crystal, symmetry, case, method, result
SmPdSb, P6_3/mmc, 121Sb Mössbauer spectroscopy, DFT (r2SCAN), isomer shift against InSb (Sb) 2.27 mm/s; quadrupole coupling (Sb) 3.26 mm/s; field gradient Vzz (Sb) -7.43 ×10²¹ V/m²; field gradient's asymmetry (Sb) 0.00
AgCd2GaSe2S2, Pm, -, r2SCAN+rVV10, volume 25.0 Å³/atom